Calculated properties

PBE run on ordered Hf0.5Zr0.5Se2 [#115] finished: formation enthalpy = -1.08 eV atom⁻¹